Computed values

| Compound | Symmetry | System | Theory | Remark | ⁹¹Zr anisotropic hyperfine coupling constant b (A∥ = a + 2b) [MHz] |
|---|---|---|---|---|---|
| HfZrO4 | Pc | vacancy of Hf next to a vacancy of O, polar orthorhombic phase, Hf and Zr in alternate (001) planes, charge -3, spin 1/2, on the O site with 2 Hf and 1 Zr at a mean 2.11 Å, about C1 symmetry, nucleus: Zr with 7 O at 2.04 to 2.28 Å, 3.55 Å from the atom with the most spin | DD-PBE0 on HSE06 geometries | hardly checked against measurements for such a metal; the orbital term is left out, and may be large; the isotropic part lacks core polarization | 0.73 |
| monoclinic ZrO2 | P21/c | La on Zr's site, charge +2, spin 3/2, about C1 symmetry, nucleus: Zr with 7 O at 2.03 to 2.33 Å, 5.72 Å from the atom with the most spin | HSE06 | a lower, rearranged state exists; the isotropic part lacks core polarization | -1.41 |